HSE06 on r2SCAN+rVV10 geometries predicts that Pca2₁ ZrO2 (stress-free, lowest unconstrained path found for polarization reversal in 32 formula units) has a calculated band gap (at the transition state) of 5.8 eV.
HSE06 on r2SCAN+rVV10 geometries gives rutile-type TiO2 with 1 Sn substituted for Ti per 8 formula units (coherent (110) epitaxy on RuO2, no misfit relaxation, film symmetry C2/m) (remark: not checked against measurements) a calculated band gap of 3.6 eV.
DD-PBE0 on r2SCAN+rVV10 geometries gives rutile-type TiO2 with 1 Ge substituted for Ti per 8 formula units ((110) film, -2% epitaxial strain, C2/m structure) (remark: not checked against measurements; for one orientation of the dopants) a calculated band gap of 3.3 eV.
LDA gives Ce-doped polar orthorhombic HfO2 (Pca2₁) with Ce on 12.5% of cation sites ((001) film, equibiaxial strain 0%, one SQS realization, cell contents Hf28Ce4O64) (remark: not checked against measurements) a calculated band gap (counting any defect levels) of 2.1 eV.
HSE06 on r2SCAN+rVV10 geometries predicts that (Zn, V)-codoped w-AlN with Zn on 8.33% and V on 4.17% of cation sites (no applied stress, one quasirandom Al42Zn4V2N48 supercell, single-domain homogeneous reversal by way of the h-BN-type structure) has a calculated band gap (at the transition state) of 1.5 eV.
HSE06 on r2SCAN+rVV10 geometries gives (Mg, Si)-codoped w-GaN with Mg on 8.33% and Si on 8.33% of cation sites (unstressed, one Ga40Mg4Si4N48 SQS, +P to −P along the lowest unconstrained path located, 48 f.u. switched) a calculated band gap (at the transition state) of 3.1 eV.
HSE06 on r2SCAN+rVV10 geometries predicts that Ca4Hf3O10 (space group P21/c) (remark: the Ruddlesden-Popper cell can't hold tilts that may lower it) has a calculated band gap of 6.3 eV.
HSE06 on r2SCAN+rVV10 geometries gives zinc-blende-type AlN alloyed with Dy at a cation fraction of 4.17% (zero external stress, random alloy modelled by one Al46Dy2N48 SQS) (remark: this method missed its lab check; 4f levels left out) a calculated band gap (counting any defect levels) of 4.3 eV.
HSE06 on r2SCAN+rVV10 geometries predicts that polar orthorhombic (Pca21) ZrO2 with In on 6.25% of the cation sites and compensating vacancies on 1.56% of the O sites ((111) film at +2% biaxial strain, one quasi-random Zr30In2O63 cell) (remark: not checked against measurements) has a calculated band gap (counting any defect levels) of 5.0 eV.
HSE06 on r2SCAN+rVV10 geometries predicts that polar orthorhombic (Pca21) Hf0.5Zr0.5O2 with Ce on 3.12% of the cation sites (stress-free, one quasi-random Zr16Hf15CeO64 cell, lowest unconstrained path found for polarization reversal in 32 formula units) has a calculated band gap (at the transition state) of 4.2 eV.
r2SCAN+rVV10 gives wurtzite AlN with Ca on 12.5% of the cation sites and Sn on 12.5% of the cation sites (stress-free, one quasi-random Al36Ca6Sn6N48 cell) (remark: the same calculation in HSE06 missed its lab check) a calculated band gap (counting any defect levels) of 1.5 eV.
DD-PBE0 on r2SCAN+rVV10 geometries predicts that perovskite SrTiO3 with 1 Sr for Ti and 1 O vacancy in 8 formula units (lowest arrangement found, stress-free, space group P1) (remark: not checked against measurements) has a calculated band gap of 4.0 eV.
HSE06 on r2SCAN+rVV10 geometries gives P42/nmc tetragonal ZrO2, Ga on 12.5% of cation sites, compensating O vacancies on 3.12% of O sites (ε_xx = ε_yy = -2% referred to the polar phase's (111) plane, this phase's own lowest-energy orientation, one SQS realization, Zr28Ga4O62) (remark: not checked against measurements; the tetragonal cell is distorted, and is tetragonal only on average) a calculated band gap (counting any defect levels) of 5.4 eV.
PBEsol gives (Sc, F) co-substituted perovskite SrTiO3 (1 Sc on Ti sites and 1 F on O sites per 4 formula units) (lowest-energy config. found, stress σ = 0, s.g. P1) (remark: not checked against measurements) a calculated band gap of 2.0 eV.
r2SCAN+rVV10 gives perovskite SrTiO3 with 3 Sr replaced by Ba in a supercell of 4 formula units (lowest arrangement found, (001) film clamped to the lattice of SrRuO3, space group P4mm) (remark: not checked against measurements; for one orientation of the dopants) a calculated band gap of 2.3 eV.
r2SCAN gives antipolar o-Hf0.5Zr0.5O2 (Pbca) with 3.12% Ca cation substitution compensated by 1.56% vacancies on the O sublattice (ε_xx = ε_yy = +3% referred to the polar phase's (111) plane, this phase's own lowest-energy orientation, one SQS realization, Zr16Hf15CaO63) (remark: not checked against measurements) a calculated band gap (counting any defect levels) of 4.3 eV.
HSE06 on r2SCAN+rVV10 geometries predicts that ZB AlN containing 4.17% zinc and 4.17% titanium (cation basis) (zero external stress, random alloy modelled by one Al44Zn2Ti2N48 SQS) (remark: this method missed its lab check) has a calculated band gap (counting any defect levels) of 3.1 eV.
HSE06 on r2SCAN+rVV10 geometries predicts that polar orthorhombic ZrO2 (space group 29) with cation-site Gd at 6.25% and compensating O vacancies on 1.56% of the O sublattice (uniform cation-plane-crossing switching path through Pbcm (oxygen crosses), (111) film, ε_biax = +1%, one quasirandom Zr30Gd2O63 cell) (remark: 4f levels left out) has a calculated band gap (at the transition state) of 4.6 eV.
LDA gives layered hexagonal (held flat) AlN with Y on 16.7% of the cation sites (stress-free, one quasi-random Al40Y8N48 cell) (remark: the same calculation in HSE06 missed its lab check) a calculated band gap (counting any defect levels) of 2.0 eV.
HSE06 on r2SCAN+rVV10 geometries gives layered hexagonal (held flat) AlN with Gd on 33.3% of the cation sites (clamped to the wurtzite phase's (0001) plane at 0% biaxial strain, one quasi-random Al32Gd16N48 cell) (remark: this method missed its lab check; 4f levels left out) a calculated band gap (counting any defect levels) of 2.6 eV.
HSE06 on r2SCAN+rVV10 geometries gives wurtzite Al0.67Sc0.33N in which Ti replaces 4.17% of the cations and C replaces 4.17% of the anions (unstressed, one Al30Sc16Ti2C2N46 SQS, +P to −P along the lowest unconstrained path located, 48 f.u. switched) a calculated band gap (at the transition state) of 2.2 eV.
HSE06 on r2SCAN+rVV10 geometries predicts that monoclinic (P21/c) Hf0.5Zr0.5O2 with Si on 6.25% of the cation sites (clamped to the polar phase's (111) plane at -1% biaxial strain, in its own lowest orientation, one quasi-random Hf15Zr15Si2O64 cell) (remark: not checked against measurements; the monoclinic phase is strongly distorted) has a calculated band gap (counting any defect levels) of 5.8 eV.
HSE06 on r2SCAN+rVV10 geometries predicts that polar orthorhombic Hf0.5Zr0.5O2 (space group 29) with cation-site Mg at 3.12% and compensating O vacancies on 1.56% of the O sublattice (-2% biaxially strained (111) film, disorder represented by a single Zr16Hf15MgO63 SQS, concerted polarization flip, polar and spacer layers exchanging roles) has a calculated band gap (at the transition state) of 5.4 eV.
HSE06 on r2SCAN+rVV10 geometries predicts that monoclinic (P21/c) ZrO2 with Y on 6.25% of the cation sites, Ga on 6.25% of the cation sites and compensating vacancies on 3.12% of the O sites (stress-free, one quasi-random Zr28Y2Ga2O62 cell) (remark: not checked against measurements) has a calculated band gap (counting any defect levels) of 5.2 eV.
HSE06 on r2SCAN+rVV10 geometries gives HfO2, tetragonal, S.G. P42/nmc, cation sites 6.25% Y and 6.25% Nb (zero external stress, random alloy modelled by one Hf28Y2Nb2O64 SQS) (remark: not checked against measurements) a calculated band gap (counting any defect levels) of 4.9 eV.
HSE06 on r2SCAN+rVV10 geometries predicts that Si-doped monoclinic HfO2 (P21/c) with 6.25% of cation sites substituted (ε_xx = ε_yy = 0% referred to the polar phase's (111) plane, this phase's own lowest-energy orientation, one SQS realization, Hf30Si2O64) (remark: not checked against measurements; the monoclinic phase is strongly distorted) has a calculated band gap (counting any defect levels) of 6.1 eV.
HSE06 on r2SCAN+rVV10 geometries predicts that Ce-doped monoclinic ZrO2 (P21/c) with 6.25% of cation sites substituted (ε_xx = ε_yy = -3% referred to the polar phase's (111) plane, this phase's own lowest-energy orientation, one SQS realization, Zr30Ce2O64) (remark: not checked against measurements) has a calculated band gap (counting any defect levels) of 4.1 eV.
HSE06 on r2SCAN+rVV10 geometries predicts that polar orthorhombic (Pca21) ZrO2 with Mg on 3.12% of the cation sites and compensating vacancies on 1.56% of the O sites ((111) film at 0% biaxial strain, one quasi-random Zr31MgO63 cell, lowest unconstrained path found for polarization reversal in 32 formula units) has a calculated band gap (at the transition state) of 5.5 eV.
HSE06 on r2SCAN+rVV10 geometries predicts that polar orthorhombic (Pca21) HfO2 with Ti on 6.25% of the cation sites ((001) film at -1% biaxial strain, one quasi-random Hf30Ti2O64 cell) (remark: not checked against measurements) has a calculated band gap (counting any defect levels) of 4.7 eV.
r2SCAN+rVV10 gives rock salt-type GaN:Sc (58.3% of cations) (zero external stress, random alloy modelled by one Sc28Ga20N48 SQS) (remark: the same calculation in HSE06 missed its lab check) a calculated band gap (counting any defect levels) of 1.5 eV.
HSE06 on r2SCAN+rVV10 geometries predicts that the perovskite modification of SrHfO3 ((110) film, -2% biaxial epitaxial strain, Pnma) (remark: not checked against measurements) has a calculated band gap of 6.0 eV.
HSE06 on r2SCAN+rVV10 geometries gives polar orthorhombic HfO2 (space group 29) with cation-site Gd at 12.5% and compensating O vacancies on 3.12% of the O sublattice (zero stress, one Hf28Gd4O62 SQS supercell, coherent switching path through the t-phase) (remark: 4f levels left out) a calculated band gap (at the transition state) of 5.6 eV.